Task: estimate the LAK result for BaCu4As2 in R-3m (r2SCAN structure).
Answer: product ρλ of resistivity and mean free path (constant mean free path, along a) 31.4 ×10⁻¹⁶ Ω m², product ρλ of resistivity and mean free path (constant mean free path, along c) 45.5 ×10⁻¹⁶ Ω m² and product ρλ of resistivity and mean free path (constant mean free path, from the conductivity's mean over directions) 35.0 ×10⁻¹⁶ Ω m²

Q: What does HSE06-D3//r²SCAN+rVV10 give for H$_{2}$O-adsorbed α-cristobalite SiO$_{2}$ (101) surface, 4.9 single silanol groups/nm² (adsorbed without dissociation, 0.61/nm²) (remark: the same calculation in r2SCAN+rVV10 missed its lab check)?
A: The adsorption energy (negative if bound) is -0.72 eV.